Simulation summary

We ran PET-OMat-S (machine-learned potential) on La2FeScO6 [R-3] (+1.5% uniaxial strain along [0001]) and found that its strain-induced change in total energy is 1.811 meV per atom and its uniaxial stress (+ tensile, − compressive) is 2.997 GPa.

When a sheet of Ga3TeSeS (+3% biaxial strain in its plane) is calculated with PET-OMat-S (machine-learned potential), the strain-induced change in total energy is 13.94 meV per atom and the mean in-plane 2D stress (positive = tensile) is 2.158 N/m.

We ran DFT (LDA) on Ta2O5 [Cmmm] (+2% uniaxial strain along [010]) and found that its strain-induced change in total energy is 4.806 meV per atom and its uniaxial stress (+ tensile, − compressive) is 5.470 GPa.

When the hafnium zirconium oxide HfZrO$_4$ [Cmmm] (+2.25% shear deformation between [100] and [010]) is calculated with SevenNet-l3i5+D3(BJ) (machine-learned potential), the strain-induced change in total energy is 0.647 meV per atom and the shearing stress is 0.715 GPa.